Computed values

Crystal, Case, Theory, Remark, Result
low-density non-crystalline InGaZnO4 (mass density 4.75 g/cm³), "O atom (bonded to 1 In, 2 Ga and 1 Zn at 1.88 to 2.61 Å), defect-free, quenched sample 4", r²SCAN, such values missed their lab check; a learned potential made the glass, quadrupole coupling C_Q of ¹⁷O 2.57 MHz; field-gradient asymmetry η 0.65
α-quartz silicon dioxide, "nearest-neighbor As_Si–C_O pair, charge 0, spin 1/2, about C1 symmetry, nucleus: O with 1 C at 1.35 Å and 1 Si at 1.64 Å, 1.35 Å from the atom with the most spin", DD-PBE0 on HSE06 geometries, -, isotropic ¹⁷O hyperfine coupling a -28.0 MHz; axial ¹⁷O hyperfine coupling b (A∥ = a + 2b) -19.2 MHz; quadrupole coupling eQVzz/h of ¹⁷O -9.96 MHz; net spin on the atom (in its Voronoi cell) 0.104 electrons
reaction of adsorbed RuF5 with adsorbed Si(CH3)3 to form adsorbed RuF4 and SiF(CH3)3 on Ru(0001), -, harmonic transition-state theory on r²SCAN+rVV10//rev-vdW-DF2, the same calculation in rev-vdW-DF2 missed its lab check on barriers; a lower minimum lies just before the saddle; further bonds break past the saddle, "log10 of the forward rate constant in s⁻¹ (200 °C, per site at unit coverages) 6.9; log10 of the forward rate constant in s⁻¹ (300 °C, per site at unit coverages) 7.9; log10 of the forward rate constant in s⁻¹ (400 °C, per site at unit coverages) 8.7"
fluorinated monoclinic HfO2(-111) surface (18.3 F/nm²), "C atom (bonded to 3 H and Si; one of 3 alike) of intact adsorbed SiMe3Cl, coverage 0.76 per nm²", r²SCAN+rVV10, "the surface is metastable, as it has a lower form; a bond of the surface opens", bond length C-H 1.09 Å; bond length C-Si 1.85 Å; height above the adsorbate-free surface's top heavy atom 2.4 Å
substrate-free alpha-Al2O3 film (R-3c corundum) with (11-20) orientation and 6 layers of cations, "indexed on a 4.8 × 4.8 × 13.0 Å cell, with 1 H2O taken up on each face per 36 Å² cell", LDA on r²SCAN+rVV10 geometries, the same calculation in r2SCAN+rVV10 missed its lab check, "surface energy (mean of both faces, relative to the crystal and free H2O at 0 K) 1.20 J/m²; energy change from the bare film (per H2O taken up, negative if favorable) -2.669 eV"